Simulation summary

r2SCAN predicts that interstitial F in TaMoC [C2/m] has an E$_{bind}$ (single F interstitial) of 0.72 eV, a relaxation volume Ω$_{rel}$ of an interstitial fluorine atom of 10.0 Å^3 and a M$_{tot}$(host cell + one F atom) − M$_{tot}$(host cell) of 0.00 μ_B.
r2SCAN+U gives a neutral O vacancy in BaSrFe4O8 [P-31m] a change in total supercell magnetisation on introducing a vacancy of 0.00 μ_B.
r2SCAN predicts that the (041) facet of Ge$_{3}$Y [Cmcm, orthorhombic] has a γ$_{surf}$ of 0.92 J/m2.
HSEsol predicts that MgCd3Se4 [P-43m] has a volume per atom of 27.4 Å³/atom.
r2SCAN+rVV10 predicts that Cu$_{2}$HgS$_{2}$SiTe$_{2}$ [C2, monoclinic] has a ΔE$_{f}$ of -0.28 eV/atom.
r2SCAN predicts that Li5GeP3 [C2/c] has a volume per atom of 16.6 Å³/atom.
r2SCAN predicts that MgCdSe2 [P-4m2] has an ε$_{∞}$ (r2SCAN) of 5.18.
r2SCAN gives the (11-20) facet of O$_{2}$PdRh [R-3m, rhombohedral] a work function φ of 4.59 eV.
r2SCAN+rVV10 predicts that ordered Mg$_{0.8}$Cd$_{0.2}$Se [P3m1, trigonal] has a volume per atom of 26.5 Å³/atom.
r2SCAN predicts that Ba2ZnSn3 [Fmmm] has a ΔE$_{f}$ of -0.65 eV/atom.
r2SCAN+rVV10 gives magnesium zirconate [R3c, rhombohedral] a magnetic moment per atom of 0.00 μ_B/atom.
r2SCAN gives the (01-12) surface of Fe8Al [R-3] a γ$_{surf}$ of 2.50 J/m2.